DFT results

compound, space group, system, method, remark, result
Bi4 Nb1 Ti4, I4/m, "(110) facet, outermost layer Bi, subsurface Ti", r2SCAN meta-GGA, -, specific surface energy 0.36 J m-2
D019 MgCd3, P6_3/mmc, "neutral vacant Cd site (Va_Cd), Cd-rich growth conditions", r2SCAN meta-GGA, -, E_form 0.30 eV
Nb2 Se3, P2_1/m, "neutral vacant Nb site (Va_Nb), 2e site (0.32, 0.25, 0.5), under Nb-rich conditions", r2SCAN meta-GGA, -, E_form 1.86 eV
Bi2 Cu2 O2 S1 Te1, P4mm, "(102) facet, outermost layer O, subsurface Cu and Te and, on the other side, outermost layer Cu, subsurface O and S", r2SCAN meta-GGA, -, mean surface energy γ 0.43 J m-2; tensile surface stress averaged over both faces and all in-plane directions 0.2 N/m
cubic Sc2O3, Ia-3, "Zr on Sc's site, site 8a at 0 0 0, in the growth that favours it most", r2SCAN with HSE06 band edges, -, E_form at the VBM (q = +1) -4.22 eV; E_form at the VBM (q = 0) 0.69 eV; E_form at the VBM (q = -1) 5.81 eV
monoclinic HfO2, P2_1/c, Li–Mg complex (Li_i–Mg_Hf), HSE06 hybrid DFT, the host may rearrange around Mg_Hf–Li_i(+1), total magnetic moment in charge state +1 0 Bohr magnetons
Bi10 O24 Se3, C2, "Mg at the Bi position (Mg_Bi), 4c (0.24, 0.5, 0.82)", r2SCAN with HSE06 band edges, further charges may be stable, number of unpaired electrons per defect of charge +2 1; number of unpaired electrons per defect of charge +1 0.00; number of unpaired electrons per defect of charge -1 0.00
cubic HgF2, -, "(110) facet, outermost layer half a plane of HgF2, subsurface HgF2, from the bulk band edges", r2SCAN meta-GGA, -, ionization potential (IP) 7.80 eV
Ge1 In1 La1 S4, P2_1, "Sb at the Ge position (Sb_Ge), growth conditions giving the lowest defect formation energy", r2SCAN+rVV10 with HSE06 band edges, -, midgap formation energy 1.06 eV
Ag3NbSe2S2, Cmm2, Ti on Nb's site, r2SCAN+rVV10 with HSE06 band edges, -, trap level Et − Ev (1-/0) 0.29 eV; trap depth Ec − Et (1-/0) 1.99 eV
Hf1 Mg6 S8, Fm-3m, "(210) facet, outermost layer Mg2S2 (out of Mg2HfS4), subsurface Mg4S4 and, on the other side, outermost layer HfS2 (out of Mg2HfS4), subsurface Mg4S4", r2SCAN meta-GGA, -, mean surface energy γ 0.79 J m-2; filled surface-state position with respect to the VB maximum 0.59 eV; tensile surface stress averaged over both faces and all in-plane directions 0.5 N/m
Nb2 S9, P-1, -, r2SCAN+rVV10, -, E_f -0.68 eV per atom
bixbyite In2O3, Ia-3, Zn–Mo complex (Zn_In–Mo_In), HSE06 hybrid DFT, -, pairing energy for Mo_In³⁺ + Zn_In¹⁻ → (Mo_In–Zn_In)²⁺ (isolated defects minus complex) 1.39 eV; pairing energy for Mo_In²⁺ + Zn_In¹⁻ → (Mo_In–Zn_In)¹⁺ (isolated defects minus complex) 1.03 eV
Cd8Te7Se, F-43m, "Se on Cd's site, site 16e at 0.13 0.13 0.13", r2SCAN+rVV10 with HSE06 band edges, further charges may be stable, trap level Et − Ev (1+/2+) 0.09 eV; trap depth Ec − Et (1+/2+) 1.30 eV; trap level Et − Ev (0/1+) 0.30 eV; trap depth Ec − Et (0/1+) 1.10 eV
(GaxB1−x)2Se3 (x = 0.75), Cc, configurationally random alloy, r2SCAN meta-GGA, -, volume per atom 23.1 A^3/atom
CdxMg1−xCN2 (x = 0.233), R-3m, configurationally random alloy, HSE06 hybrid DFT, -, computed band gap including spin-orbit coupling 4.46 eV
monoclinic NaSbS2, C2/c, "Na on the Sb site (Na_Sb), growth conditions giving the lowest defect formation energy", r2SCAN with HSE06 band edges, further charges may be stable, midgap formation energy -0.61 eV
Ba1 In2 La2 O7, P4_2/mnm, vacant La site (Va_La), r2SCAN with HSE06 band edges, -, trap level Et − Ev (0/1+) 0.38 eV; trap depth Ec − Et (0/1+) 3.70 eV; trap level Et − Ev (3-/2-) 0.99 eV; trap depth Ec − Et (3-/2-) 3.10 eV
Cu1 La2 Pt1, Pmc2_1, "(010) facet, outermost layer LaCu, subsurface LaCu and, on the other side, outermost layer LaPt, subsurface LaPt", r2SCAN meta-GGA, -, mean surface energy γ 0.93 J m-2; tensile surface stress averaged over both faces and all in-plane directions 1.1 N/m
Ba1 O9 Si3 Sn1, P-6c2, "N at the O position (N_O), on the crystallographic 6k site with (x, y, z) = (0.42, 0.28, 0.25)", r2SCAN with HSE06 band edges, further charges may be stable, "E_ZPL (electron capture, initial charge 0) 3.13 eV; lattice relaxation energy for electron capture by the 0 charge state 1.35 eV; mean phonon energy of the q → q − 1 electron-capture transition with q = 0 84 meV; classical barrier for electron capture by multiphonon emission at a center of charge 0 0.59 eV; PL band maximum ħω_max for radiative capture of a CBM electron in charge state 0 1.78 eV; PL band width W(300 K) for electron capture by the 0 state 0.82 eV"
Bi1 Sb3 Te6, R-3m, "Tb at the Bi position (Tb_Bi), growth conditions giving the lowest defect formation energy", r2SCAN+rVV10 with HSE06 band edges, -, midgap formation energy 0.43 eV
GaAl3O6, P-1, interstitial H, HSE06 hybrid DFT, -, trap level Et − Ev (1-/1+) 4.32 eV; trap depth Ec − Et (1-/1+) 1.48 eV
Ag2 Ge1 Hg1 S4, I-42m, vacant Ge site (Va_Ge), r2SCAN with HSE06 band edges, further charges may be stable, number of unpaired electrons per defect of charge +2 0.00; number of unpaired electrons per defect of charge 0 0.00; number of unpaired electrons per defect of charge -1 1
PbZrO3, Pbam, Pb on Zr's site, r2SCAN with HSE06 band edges, -, trap level Et − Ev (2-/0) 2.00 eV; trap depth Ec − Et (2-/0) 1.86 eV
Ba4 O10 Sn3, I4/mmm, "O self-interstitial (O_i), growth conditions giving the lowest defect formation energy", r2SCAN with HSE06 band edges, further charges may be stable, E_form at the VBM (q = +1) 1.05 eV; E_form at the VBM (q = 0) 2.03 eV; E_form at the VBM (q = -1) 4.85 eV; E_form at the VBM (q = -2) 7.49 eV
zircon-type ScPO4, I41/amd, "Mg on Sc's site, in the growth that favours it most", r2SCAN with HSE06 band edges, further charges may be stable, E_form at the VBM (q = 0) 2.13 eV; E_form at the VBM (q = -1) 3.15 eV
Bi6 Ge1 Te10, R-3m, "(0001) facet, outermost layer Te, subsurface Bi, Te, Bi, Te, Te, Bi, Te and Ge", r2SCAN+rVV10, -, computed surface bandgap Eg 0.76 eV
Hf1 Ta2 Te6, C2/m, -, r2SCAN+rVV10, -, net spin magnetic moment including spin–orbit interaction 0.38 μB per formula unit
GaAl7O12, R-3, "interstitial H, in the growth that favours it most", r2SCAN with HSE06 band edges, further charges may be stable, E_form at the VBM (q = +1) -1.66 eV; E_form at the VBM (q = 0) 4.24 eV; E_form at the VBM (q = -1) 8.58 eV
Ca2 Fe1 N2, C2/m, "(001) facet, outermost layer Ca, subsurface N", r2SCAN meta-GGA, -, on-site magnetic moment μ of the outermost Fe atoms 2.64 Bohr magnetons
O1 Pb2 Ti6, P-3m1, "(10-10) facet, outermost layer TiPb, subsurface 2 Ti", r2SCAN meta-GGA, -, change in distance of the outermost Ti atoms from the slab midplane on relaxation -0.09 Å; change in distance of the outermost Pb atoms from the slab midplane on relaxation 0.12 Å
Al10 Fe2 Th1, Cmcm, "(110) facet, outermost layer 2 Al, subsurface Al and, on the other side, outermost layer 3 Al, subsurface 2 Al", r2SCAN meta-GGA, -, mean surface energy γ 1.53 J m-2; tensile surface stress averaged over both faces and all in-plane directions 1.7 N/m